Computed values

Mo2CoNiSi2 (space group R3m), (11-20) surface, 3.9 Å film by PET-OMat-S (machine-learned potential) => specific surface energy 1.79 J/m2
orthorhombic Cs3H2F (space group No. 71), (001) surface plane, 6.5 Å thick film by HISS+SOC (remark: doubtful: it includes the strain energy of another functional's geometry) => specific surface energy 0.24 J/m2
orthorhombic Zn2AlNO2 (space group No. 36), (100) surface plane, 14.2 Å thick film by PBEsol+D3(BJ) (remark: doubtful: it includes the strain energy of another functional's geometry) => specific surface energy 1.40 J/m2
tetragonal Pd7CuP2 (space group No. 139), (100) surface plane, 5.8 Å thick film by hybrid DFT (HSE06) (remark: doubtful: it includes the strain energy of another functional's geometry) => specific surface energy 1.14 J/m2
monoclinic SnGeBi2Se5 (space group No. 8), (010) surface plane, 5.8 Å thick film by HISS+SOC (remark: doubtful: it includes the strain energy of another functional's geometry) => specific surface energy 0.05 J/m2
orthorhombic Pt2GeSn (space group No. 59), (100) surface plane, 11.9 Å thick film by DFT-PBEsol => specific surface energy 1.16 J/m2
orthorhombic Ba3Cu2O5 (space group No. 71), (010) surface plane, 4.0 Å thick film by WC (remark: doubtful: it includes the strain energy of another functional's geometry) => specific surface energy 0.85 J/m2
orthorhombic RuSn4 (space group No. 68), (110) surface plane, 5.5 Å thick film by hybrid DFT (HSE06) (remark: doubtful: it includes the strain energy of another functional's geometry) => specific surface energy 0.63 J/m2
cubic MgNi2Sb (space group No. 225), (110) surface plane, 10.8 Å thick film by DFT-PBEsol => specific surface energy 0.93 J/m2
tetragonal Sc2Ti2Sn2N (space group No. 139), (001) surface plane, 14.7 Å thick film by DFT-PBEsol => specific surface energy 0.77 J/m2
orthorhombic TiVO4 (space group No. 20), (110) surface plane, 9.2 Å thick film by r2SCAN+D3(BJ) (remark: doubtful: it includes the strain energy of another functional's geometry) => specific surface energy 1.02 J/m2
orthorhombic ScAsSe (space group No. 62), (001) surface plane, 4.5 Å thick film by hybrid DFT (HSE06) => specific surface energy 0.34 J/m2
orthorhombic Ti2CrCN2 (space group No. 71), (010) surface plane, 8.3 Å thick film by optB88-vdW (remark: doubtful: it includes the strain energy of another functional's geometry) => specific surface energy 1.69 J/m2
trigonal Ni2Cu7 (space group No. 162), (10-10) surface plane, 3.7 Å thick film by PET-OMat-S (machine-learned potential) => specific surface energy 1.96 J/m2
tetragonal RbKCdO2 (space group No. 107), (100) surface plane, 8.0 Å thick film by DFT (LDA) (remark: doubtful: it includes the strain energy of another functional's geometry) => specific surface energy 0.44 J/m2
monoclinic Pt7Sn3 (space group No. 12), (100) surface plane, 15.2 Å thick film by DFT-PBEsol => specific surface energy 1.07 J/m2